Computed values

According to DD-PBE0, H_i in a-In-Ga-Zn-O (In:Ga:Zn = 3:2:1) (mean over samples) (remark: a learned potential made the glass; not checked against measurements) has a position of the (+1/-1) defect level below the bottom of the conduction band (energetically most favourable site for each charge, hydride centres only at -1) of -0.60 eV. At the HSE06 level, monoclinic ZrO2, space group P21/c, with Al on 12.5% and W on 6.25% of cation sites (stress-free, one quasi-random Zr26Al4W2O64 cell) (remark: not checked against measurements) shows a mean high-frequency relative permittivity of 4.45.